HSE06, with r2SCAN's spin-orbit correction gives rhombohedral cesium germanium chloride [R3m, rhombohedral] (wavelength: 430, thickness: 500, diameter: 20, bias: 1.2, gap: HSE06, bands: semilocal) a theoretical bandgap of the photodiode absorber of 2.34 eV.
HSE06, with r2SCAN's spin-orbit correction gives Pd₃P₂Se₆S₂ [P-3m1, trigonal] a theoretical bandgap of the photodiode absorber of 2.03 eV.
HSE06, with r2SCAN's spin-orbit correction gives ordered ZnGa₁.₂₅Al₀.₇₅O₄ [R-3m, rhombohedral] (wavelength: 213, thickness: 1000, diameter: 30, bias: 2, gap: HSE06, bands: semilocal) a theoretical bandgap of the photodiode absorber of 4.88 eV.
HSE06, with r2SCAN's spin-orbit correction gives PbSn₇O₁₆ [Fmmm, orthorhombic] (wavelength: 355, thickness: 2000, diameter: 50, bias: 3, gap: HSE06, bands: semilocal) a theoretical bandgap of the photodiode absorber of 2.43 eV.